First-principles data

Calculations on SrCaNi₄F₁₂ (C2/m) with PBEsol+U yield a largest spin moment on one atom of 1.797 μB.
With hybrid DFT (HSE06), we obtain for Ge₆SnTe₈ (R3̄) a calculated band gap of 0.25 eV.
Calculations on LaAg₅S₄ (C2/m) with DFT (r2SCAN) yield an energy of formation of -0.69 eV/atom.
Calculations on zirconium triselenide (P2₁/m) (+1% biaxial strain parallel to (001)) with HSE03 yield a calculated band gap of 1.01 eV. Experiment gives unstrained ZrSe3 (ZrSe3 type, P21/m) an optical gap of 1.25 eV.
With r2SCAN+D3(BJ), we obtain for TaSeS (R-3m) a density of states within about 0.4 eV of the Fermi level of 0.460 states/eV per atom.
With DFT (PBEsol), we obtain for MgLi₂SnS₄ (P4̄2m) a calculated band gap of 1.75 eV.
Calculations on Na₂US₃ (C2/m) with mBEEF (remark: doubtful: the cell isn't fully relaxed) yield a largest spin moment on one atom of 2.099 μB.
Calculations on HfTaW₂Si₄ (Pmmm) with OFR2 yield a density of states within about 0.2 eV of the Fermi level of 0.531 states/eV per atom.
With hybrid DFT (HSE06), we obtain for Cd₇Se₅Te₂ (R3m) a calculated band gap of 0.96 eV.
Calculations on K₂AcBiS₄ (P2/m) with DFT (PBEsol) yield an energy of formation of -1.36 eV/atom.
With DFT (PBEsol), we obtain for CsKTeSe (P3m1) (-1.2% uniaxial strain along [11-20]) a mean electron mass of 0.29 m_e.
With DFT (PBEsol), we obtain for Cu₂PbSnSeTe₃ (Ama2) a calculated band gap of 0.35 eV.
Calculations on Al₃NbMo₄ (P4/mmm) with PET-OMat-S (machine-learned potential) yield an elastic constant C44 of 76.42 GPa, a Poisson's ratio (Hill average) of 0.318, a longitudinal speed of sound in a polycrystal of 5.896 km/s, a transverse speed of sound in a polycrystal of 3.049 km/s and an elastic Debye temperature of 404.0 K.
With DFT (r2SCAN), we obtain for CsCuSe (P6₃/mmc) an energy of formation of -0.78 eV/atom.
With rev-vdW-DF2, we obtain for Ba₂BiNbO₆ (R3) a mean electron mass of 2.02 m_e.
With TM, we obtain for Ba₃Mg₃In₂Ga (P6̄2m) (+3% biaxial strain parallel to (112̄0)) a density of states within about 0.2 eV of the Fermi level of 0.945 states/eV per atom.